First-principles data

r2SCAN gives TiTa3Re4 (R-3m, rhombohedral) a crystallographic density Dx of 17.43 g/cm^3, a decomposition energy ΔEd (compound minus competing phases) of -1 meV/atom, a cohesive energy (E_coh) of 7.85 eV/atom and an electronic density of states at the Fermi level N(EF) of 0.55 per eV per atom.
r2SCAN predicts that IrO3 (Im-3) has a crystallographic density Dx of 6.10 g/cm^3, a cohesive energy (E_coh) of 4.44 eV/atom and an electronic density of states at the Fermi level N(EF) of 0.505 per eV per atom.
r2SCAN gives Fe9Sn5 (P-6m2, hexagonal) a crystallographic density Dx of 8.21 g/cm^3, a decomposition energy ΔEd (compound minus competing phases) of 81 meV/atom, a cohesive energy (E_coh) of 4.07 eV/atom and an electronic density of states at the Fermi level N(EF) of 0.44 per eV per atom.
r²SCAN+rVV10 predicts that Sr4AcAsSe4 (I4/mmm) has a crystallographic density Dx of 5.18 g/cm^3, a decomposition energy ΔEd (compound minus competing phases) of 14 meV/atom and a cohesive energy (E_coh) of 4.80 eV/atom.
r²SCAN+U+rVV10 gives Li2Mo2O7 (C2/c, monoclinic) a crystallographic density Dx of 3.57 g/cm^3 and a decomposition energy ΔEd (compound minus competing phases) of 24 meV/atom.
r2SCAN gives Ca4SiTe2 (Cc, monoclinic) a crystallographic density Dx of 3.60 g/cm^3, a decomposition energy ΔEd (compound minus competing phases) of 56 meV/atom and a cohesive energy (E_coh) of 3.78 eV/atom.
r2SCAN predicts that Ga2Al7 (R-3m, rhombohedral) has a crystallographic density Dx of 3.70 g/cm^3, a cohesive energy (E_coh) of 3.39 eV/atom and an electronic density of states at the Fermi level N(EF) of 0.369 per eV per atom.
PBEsol gives Sr2Nb2O7 (Fd-3m, cubic) a crystallographic density Dx of 5.26 g/cm^3 and a decomposition energy ΔEd (compound minus competing phases) of 71 meV/atom. Experiment gives Sr2Nb2O7 (Cmc21) a density of 5.1 g/cm³ (X-ray density).
r2SCAN gives VGaB (Cmcm, orthorhombic) a crystallographic density Dx of 6.65 g/cm^3, a decomposition energy ΔEd (compound minus competing phases) of 176 meV/atom, a cohesive energy (E_coh) of 4.99 eV/atom and an electronic density of states at the Fermi level N(EF) of 0.45 per eV per atom.
r2SCAN gives CaSn3Te4 (I-43m, cubic) a crystallographic density Dx of 5.75 g/cm^3, a decomposition energy ΔEd (compound minus competing phases) of 26 meV/atom and a cohesive energy (E_coh) of 3.26 eV/atom.
r2SCAN gives Ti3C2N (Immm, orthorhombic) a crystallographic density Dx of 5.08 g/cm^3, a decomposition energy ΔEd (compound minus competing phases) of -5 meV/atom, a cohesive energy (E_coh) of 7.02 eV/atom and an electronic density of states at the Fermi level N(EF) of 0.25 per eV per atom.
r²SCAN+rVV10 gives CsScO2 (P4/nmm, tetragonal) a crystallographic density Dx of 4.62 g/cm^3, a decomposition energy ΔEd (compound minus competing phases) of 3 meV/atom and a cohesive energy (E_coh) of 5.63 eV/atom.
r2SCAN gives Hf5Ti2N8 (Cmmm, orthorhombic) a crystallographic density Dx of 10.40 g/cm^3, a decomposition energy ΔEd (compound minus competing phases) of 40 meV/atom, a cohesive energy (E_coh) of 7.17 eV/atom and an electronic density of states at the Fermi level N(EF) of 0.32 per eV per atom.
r2SCAN gives Tb6Mg23 (Fm-3m) a crystallographic density Dx of 3.49 g/cm^3, a decomposition energy ΔEd (compound minus competing phases) of 18 meV/atom and an electronic density of states at the Fermi level N(EF) of 0.61 per eV per atom.
r²SCAN+rVV10 predicts that Zn2GaGeSiAs5 (C222_1, orthorhombic) has a crystallographic density Dx of 5.13 g/cm^3, a decomposition energy ΔEd (compound minus competing phases) of 4 meV/atom and a cohesive energy (E_coh) of 3.33 eV/atom.
r2SCAN predicts that Ti2Zn5Al (I4/mmm, tetragonal) has a crystallographic density Dx of 6.37 g/cm^3, a decomposition energy ΔEd (compound minus competing phases) of 0 meV/atom, a cohesive energy (E_coh) of 2.83 eV/atom and an electronic density of states at the Fermi level N(EF) of 0.57 per eV per atom.
r2SCAN gives K3PdH3 (P4_2/mnm, tetragonal) a crystallographic density Dx of 2.54 g/cm^3, a decomposition energy ΔEd (compound minus competing phases) of 12 meV/atom and a cohesive energy (E_coh) of 2.25 eV/atom.
r2SCAN gives Ta2VN5 (Cmcm, orthorhombic) a crystallographic density Dx of 8.22 g/cm^3, a decomposition energy ΔEd (compound minus competing phases) of 171 meV/atom and a cohesive energy (E_coh) of 6.58 eV/atom.
r²SCAN+U+rVV10 gives LiCuO2 (I4_1/amd, tetragonal) a crystallographic density Dx of 4.75 g/cm^3 and a decomposition energy ΔEd (compound minus competing phases) of 34 meV/atom.
r2SCAN predicts that LiRuGaSn (F-43m, cubic) has a crystallographic density Dx of 7.99 g/cm^3, a decomposition energy ΔEd (compound minus competing phases) of 129 meV/atom, a cohesive energy (E_coh) of 3.72 eV/atom and an electronic density of states at the Fermi level N(EF) of 0.59 per eV per atom.
r2SCAN predicts that Hf3Zr9O4 (R32, rhombohedral) has a crystallographic density Dx of 8.31 g/cm^3, a decomposition energy ΔEd (compound minus competing phases) of 2 meV/atom, a cohesive energy (E_coh) of 6.62 eV/atom and an electronic density of states at the Fermi level N(EF) of 0.35 per eV per atom.
r²SCAN+rVV10 predicts that Ca2Bi10O17 (P1, triclinic) has a crystallographic density Dx of 8.38 g/cm^3, a decomposition energy ΔEd (compound minus competing phases) of 38 meV/atom and a cohesive energy (E_coh) of 4.29 eV/atom.
r2SCAN gives Y3Co2B2N3 (I4/mmm, tetragonal) a crystallographic density Dx of 6.25 g/cm^3, a decomposition energy ΔEd (compound minus competing phases) of -3 meV/atom, a cohesive energy (E_coh) of 6.16 eV/atom and an electronic density of states at the Fermi level N(EF) of 0.21 per eV per atom.
r2SCAN predicts that Ba2Al8S13 (Pm) has a crystallographic density Dx of 2.81 g/cm^3, a decomposition energy ΔEd (compound minus competing phases) of 44 meV/atom and a cohesive energy (E_coh) of 4.56 eV/atom.